formula	space group	system	method	remark	result
initially bare Nb(110), after adsorbing 4.3 O per nm²	-	0.92 nm² cell	r²SCAN+rVV10	this method missed its lab check on level shifts	work function Φ 4.31 eV; Φ(modified) − Φ(unmodified) -0.38 eV
silver (111) surface, bare before adsorption, with 13.9 × 10¹⁴ Br atoms/cm² adsorbed	-	0.86 nm² cell	RPBE//r²SCAN+rVV10	a rebuilt layer, which a real surface needn't reach; r2SCAN+rVV10 missed its lab check on level shifts	work function Φ 5.42 eV; Φ(modified) − Φ(unmodified) 1.16 eV
Br-covered ZrN(100) at a coverage of 7.2 Br atoms/nm², starting from the clean surface	-	0.84 nm² cell	RPBE//r²SCAN+rVV10	-	work function Φ 5.26 eV; Φ(modified) − Φ(unmodified) 3.13 eV
an adlayer of NO on Rh(100)	-	1.16 nm² cell	rev-vdW-DF2	-	work function for an areal density of 12.0 adsorbates per nm² 6.17 eV; average Bader charge per adsorbate at a coverage of 12.0 nm⁻² -0.33 e; work function for an areal density of 13.8 adsorbates per nm² 6.03 eV; average Bader charge per adsorbate at a coverage of 13.8 nm⁻² -0.31 e
Pd₂Al₃	#164	free-standing (112̄0) slab, 0.63 nm thick,, 3 atomic layers	RPBE on rescaled r²SCAN geometries	this method missed its lab check on elements' work functions	work function 4.47 eV
ZrSi₂	#63	unsupported nanowire of diameter 1.56 nm with its axis along [001], made, 42 atoms per repeat, as Zr14Si28	DFT (r2SCAN)	this method missed its lab check on elements' work functions; partly reconstructed from the ideal cut	work function 3.78 eV
Mo₃Al	#223	free-standing (110) slab, 0.61 nm thick,, 7 atomic layers, both faces Mo-terminated and cut 0.87 Å above the next Al layer	DFT (r2SCAN)	this method missed its lab check on elements' work functions; magnetic here, unlike the bulk, perhaps spuriously	work function 3.79 eV
MoSi₂	#139	free-standing (101) slab, 1.19 nm thick,, 12 atomic layers, both faces Si-terminated and cut 0.99 Å above the next Mo layer, with 7.4 Cl atoms/nm² adsorbed in an ordered layer on the top face	DFT (r2SCAN)	this method missed its lab check on elements' work functions	electron work function W, mean of the top and bottom sides 4.63 eV
Ta2Si	I4/mcm	free-standing 0.73 nm thick (110) film, 7 atomic layers, both faces Ta-terminated and cut 0.75 Å above the next Si layer	RPBE on rescaled r²SCAN geometries	this method missed its lab check on elements' work functions	work function 3.90 eV
TiSi2	Fddd	free-standing 1.24 nm thick (010) film, with a the shortest axis and c the longest, 18 atomic layers, both faces Si-terminated and cut 0.72 Å above the next Ti layer, with 4.9 H atoms/nm² adsorbed in an ordered layer on the top face	RPBE on rescaled r²SCAN geometries	this method missed its lab check on elements' work functions	electron work function W, mean of the top and bottom sides 4.34 eV
Al₃Ir	#194	unsupported nanowire of diameter 0.79 nm with its axis along [101̄0], made, 24 atoms per repeat, as Al18Ir6	RPBE on rescaled r²SCAN geometries	this method missed its lab check on elements' work functions	work function 4.30 eV